AlB2-type TaB2; phonons alone in PBEsol, at 300 K; electron mean free path λ (300 K): 6.6 nm